Calculated properties

r2SCAN run on amorphous InGaZnO4, O atom (bonded to 1 In and 2 Ga; 3.46 Å from the defect) at an O vacancy holding one H (charge -1; as H on metal; the missing O was bonded to 2 In and 1 Ga; nearest metals Ga at 2.1 Å, Ga at 2.3 Å, In at 2.6 Å, In at 2.8 Å and In at 3.5 Å) (remark: such values missed their lab check; a learned potential made the glass; it may ionize in a larger cell; metals trap two of the electrons, and in HSE06 such forms are almost never as stable as charge +1) finished: ¹⁷O quadrupolar coupling constant C_Q = 4.61 MHz, quadrupolar asymmetry parameter η_Q = 0.40